A15 Ta3Au, Zn_Au, 1 out of 8
functional: PET-OMAD-S (machine-learned potential)
ΔE_sub: 0.5 eV

ZnC4H4O4 in C2, N_C (3-fold site), 1 out of 16
functional: r²SCAN
ΔE_sub: 3.9 eV